Ag2PbRuCl8 in P-1 by r2SCAN+rVV10 => m*_h (23° off [1−11]) 2.2 m0, m*_h (13° off [1−10]) 7.0 m0, m*_h (20° off [110]) 12 m0
ZnK6F12 in R-3 by r2SCAN => mean K Bader volume 19.4 Å³, mean Zn Bader volume 7.6 Å³, mean F Bader volume 16.7 Å³
Ga3Ir4La2Ge in P-4m2 by r2SCAN => ε_2 at 3 eV excluding the intraband (Drude) term 14, ε_2 at 5 eV excluding the intraband (Drude) term 8.0
Fe2RbTe3 in Cmcm by r2SCAN+SOC => magnetocrystalline anisotropy energy per unit volume 0.33 MJ/m³, magnetic anisotropy energy (MAE) 0.19 meV per magnetic atom
MgSc2B6 in P6/mmm by r2SCAN => shear modulus 183 GPa, elastic modulus 412 GPa, Poisson ratio 0.12, density 3.34 g/cm^3, bulk modulus under hydrostatic loading 180 GPa, elastic anisotropy index Aᵁ 0.20
Fe3Fr2F8 in C2/m by r2SCAN+U => m_e* along b 0.42 m0, electron m* (∥ c) 0.44 m0, conduction-band effective mass along the bc-plane normal 0.53 m0
Ce4AsTe3 in I4/mmm by r2SCAN+rVV10 => average volume per atom 32 Å³ per atom
Na2Ag2PaTe4 in C2/m by r2SCAN+rVV10 => Ag 4d orbital occupancy per atom 9.9, normalized first moment of the occupied Ag 4d projected density of states about the VBM -4.61 eV, Pa 6d orbital occupancy per atom 2.6, Pa 5f orbital occupancy per atom 1.9, normalized first moment of the occupied Pa 5f projected density of states about the VBM -0.69 eV, Te 5s orbital occupancy per atom 1.7